Computed values

We ran rev-vdW-DF2 on AlF adspecies on the Al termination of Ni2Al3(10-11) (remark: this method missed its lab check on binding energies) and found that its harmonic free energy of adsorption at 10 Pa and 200 °C is -0.86 eV, its harmonic free energy of adsorption at 10 Pa and 300 °C is -0.62 eV and its harmonic free energy of adsorption at 10 Pa and 400 °C is -0.40 eV.

We ran optB88-vdW//rev-vdW-DF2 on Hf(N(CH3)2)4 adsorbed on Si-terminated HfSi(210) (axes b < c < a) (remark: the same calculation in rev-vdW-DF2 missed its lab check on binding energies) and found that its harmonic free energy of adsorption at 10 Pa and 200 °C is -0.90 eV, its harmonic free energy of adsorption at 10 Pa and 300 °C is -0.50 eV and its harmonic free energy of adsorption at 10 Pa and 400 °C is -0.11 eV.

We ran r2SCAN+rVV10//rev-vdW-DF2 on HCN* on Al/Cu-terminated θ-CuAl2(101) (remark: the same calculation in rev-vdW-DF2 missed its lab check on binding energies) and found that its harmonic free energy of adsorption at 10 Pa and 200 °C is -0.30 eV, its harmonic free energy of adsorption at 10 Pa and 300 °C is -0.04 eV and its harmonic free energy of adsorption at 10 Pa and 400 °C is 0.22 eV.

We ran r2SCAN+rVV10//rev-vdW-DF2 on molecularly adsorbed cyclohexa-1,3-diene on platinum (111) (chd: 1,3-cyclohexadiene) (remark: the same calculation in rev-vdW-DF2 missed its lab check on binding energies) and found that its harmonic free energy of adsorption at 10 Pa and 200 °C is -1.49 eV, its harmonic free energy of adsorption at 10 Pa and 300 °C is -1.19 eV and its harmonic free energy of adsorption at 10 Pa and 400 °C is -0.90 eV.

When HCN adsorbate on Al/Cu-terminated η2-CuAl(001) slab (axes b < c < a) is calculated with r2SCAN+rVV10//rev-vdW-DF2 (remark: the same calculation in rev-vdW-DF2 missed its lab check on binding energies), the harmonic free energy of adsorption at 10 Pa and 200 °C is -0.15 eV, the harmonic free energy of adsorption at 10 Pa and 300 °C is 0.10 eV and the harmonic free energy of adsorption at 10 Pa and 400 °C is 0.34 eV.

We ran optB88-vdW//rev-vdW-DF2 on Al(Me-amd)Cl2 surface species on Al/Rh-terminated RhAl(110) (Me-amd: N,N'-dimethylacetamidinate) (remark: the same calculation in rev-vdW-DF2 missed its lab check on binding energies) and found that its harmonic free energy of adsorption at 10 Pa and 200 °C is -0.25 eV and its harmonic free energy of adsorption at 10 Pa and 300 °C is 0.08 eV.

We ran optB88-vdW//rev-vdW-DF2 on NO adsorbed on Si/Ti-terminated C54-TiSi2(131) (axes a < b < c) (remark: the same calculation in rev-vdW-DF2 missed its lab check on binding energies) and found that its harmonic free energy of adsorption at 10 Pa and 200 °C is -2.50 eV, its harmonic free energy of adsorption at 10 Pa and 300 °C is -2.24 eV and its harmonic free energy of adsorption at 10 Pa and 400 °C is -1.98 eV.

We ran optB88-vdW//rev-vdW-DF2 on I2 on Al-terminated D0₂₃-ZrAl3(110) (remark: the same calculation in rev-vdW-DF2 missed its lab check on binding energies; some starts fell apart, so it may be short-lived) and found that its harmonic free energy of adsorption at 10 Pa and 200 °C is -0.43 eV, its harmonic free energy of adsorption at 10 Pa and 300 °C is -0.20 eV and its harmonic free energy of adsorption at 10 Pa and 400 °C is 0.03 eV.

When AlF2I adspecies on the Al termination of NiAl(100) is calculated with optB88-vdW//rev-vdW-DF2 (remark: the same calculation in rev-vdW-DF2 missed its lab check on binding energies), the harmonic free energy of adsorption at 10 Pa and 200 °C is -1.65 eV, the harmonic free energy of adsorption at 10 Pa and 300 °C is -1.39 eV and the harmonic free energy of adsorption at 10 Pa and 400 °C is -1.13 eV.

When TiCl3 on the Si/Ti-terminated (0001) surface of Ti5Si3 is calculated with r2SCAN+rVV10//rev-vdW-DF2 (remark: the same calculation in rev-vdW-DF2 missed its lab check on binding energies; run without spin, with rev-vdW-DF2's change with spin added; the program warned about an electronic state), the harmonic free energy of adsorption at 10 Pa and 200 °C is -2.95 eV, the harmonic free energy of adsorption at 10 Pa and 300 °C is -2.67 eV and the harmonic free energy of adsorption at 10 Pa and 400 °C is -2.40 eV.

We ran optB88-vdW//rev-vdW-DF2 on MoO2I/MoSi2(110) (tetragonal phase, Mo/Si-terminated) (remark: the same calculation in rev-vdW-DF2 missed its lab check on binding energies) and found that its harmonic free energy of adsorption at 10 Pa and 200 °C is -3.38 eV, its harmonic free energy of adsorption at 10 Pa and 300 °C is -3.08 eV and its harmonic free energy of adsorption at 10 Pa and 400 °C is -2.78 eV.

When CH2CHCHCH2 on Ir(100) is calculated with optB88-vdW//rev-vdW-DF2 (remark: the same calculation in rev-vdW-DF2 missed its lab check on binding energies), the harmonic free energy of adsorption at 10 Pa and 200 °C is -1.53 eV, the harmonic free energy of adsorption at 10 Pa and 300 °C is -1.25 eV and the harmonic free energy of adsorption at 10 Pa and 400 °C is -0.96 eV.

When RuO4 on the Al/Ru-terminated (110) surface of RuAl is calculated with rev-vdW-DF2 (remark: this method missed its lab check on binding energies), the harmonic free energy of adsorption at 10 Pa and 200 °C is -5.03 eV, the harmonic free energy of adsorption at 10 Pa and 300 °C is -4.76 eV and the harmonic free energy of adsorption at 10 Pa and 400 °C is -4.49 eV.

We ran rev-vdW-DF2 on MoBr4 adspecies on the Si termination of Mo5Si3(110) (remark: this method missed its lab check on binding energies; some starts fell apart, so it may be short-lived) and found that its harmonic free energy of adsorption at 10 Pa and 200 °C is -1.72 eV, its harmonic free energy of adsorption at 10 Pa and 300 °C is -1.43 eV and its harmonic free energy of adsorption at 10 Pa and 400 °C is -1.15 eV.

When adsorbed CH3NC(CH3)NCH2 on Ni–Si-terminated NiSi(010) (lattice constants ordered b < a < c) is calculated with rev-vdW-DF2 (remark: this method missed its lab check on binding energies), the harmonic free energy of adsorption at 10 Pa and 200 °C is -2.25 eV, the harmonic free energy of adsorption at 10 Pa and 300 °C is -1.93 eV and the harmonic free energy of adsorption at 10 Pa and 400 °C is -1.61 eV.